First-principles data

compound; space group; case; functional; remark; highest optical phonon frequency at Γ [cm⁻¹]
CsHO; #36; -3% (001) biaxial strain; r2SCAN; without LO-TO splitting; 3615
Zn4AgPtLa2; #38; -; PBEsol; without LO-TO splitting; 192
NiHf; #129; -; HISS; without LO-TO splitting; 193
CaZn3In; I4mm; on the lattice of BaZn3In; PBEsol; without LO-TO splitting; 159
TaZrSi; #139; -; PET-OMAD-S (machine-learned potential); without LO-TO splitting; 342
LiAuF6; #148; -; PBEsol; without LO-TO splitting; 615
NiCu2SiO4; #10; +1.6% uniaxial strain parallel to [001]; PBE0; without LO-TO splitting; 788
GaYF6; #225; -; PBEsol; without LO-TO splitting; 638
MnNb2Ta; #71; with the lattice vectors of HfNb2Mn; r2SCAN; without LO-TO splitting; 256
ZnHg2Mg2S5; #160; -2.25% biaxial strain parallel to (11-20), zero out-of-plane strain; HSE06; without LO-TO splitting; 415
γ'-molybdenum monocarbide; #194; -; r2SCAN; without LO-TO splitting; 699
CoTa2; #140; -; PET-OMAD-S (machine-learned potential); without LO-TO splitting; 289
MgHgZn2Te4; R3m; -; PET-OMat-S (machine-learned potential); without LO-TO splitting; 258
MoHfGe; #62; +0.5% (010) biaxial strain; r2SCAN; without LO-TO splitting; 306
PdSrCl6; #166; -; PBEsol; without LO-TO splitting; 324
Cd6TeS5; #8; -; PET-OMat-S+D3(BJ) (machine-learned potential); without LO-TO splitting; 310